## cubic MnSc<sub>2</sub>O<sub>4</sub> in Fd-3m, No. 227
r²SCAN+U and HSE06 results
strongest infrared line: 323 cm-1
strongest infrared line's intensity: 4961 km/mol
total infrared intensity: 6403 km/mol
highest polar longitudinal frequency: 684 cm-1